* As2GeSr5 (Pnma): DFT-r2SCAN net magnetization 0.00 μ_B/atom
* CaO6P2Ti (P1): r²SCAN+U net magnetization 0.00 μ_B/atom
* Y2Ti3B2 (P2/m): DFT-r2SCAN (remark: the magnetic order is undecided) net magnetization 0.28 μ_B/atom
* Nb2VO4 (C2/m): r²SCAN+U (remark: the magnetic order is undecided) net magnetization 0.29 μ_B/atom
* SrSnC (Cmcm): DFT-r2SCAN net magnetization 0.00 μ_B/atom
* Cu2O4Zr (I41/a): DFT-HSE06 net magnetization 0.29 μ_B/atom
* Mn2CoZn (P4/nmm): DFT-r2SCAN net magnetization 0.00 μ_B/atom
* Ag3Br6Lu (P-31c): r²SCAN+rVV10 net magnetization 0.00 μ_B/atom
* BiILi2O5 (Pnnm): DFT-r2SCAN net magnetization 0.00 μ_B/atom
* BeN2Zn2 (P63/mmc): DFT-r2SCAN net magnetization 0.00 μ_B/atom
* In2O5Ta2 (Immm): DFT-r2SCAN net magnetization 0.00 μ_B/atom
* O5Ru2 (C2/m): r²SCAN+rVV10 net magnetization 0.28 μ_B/atom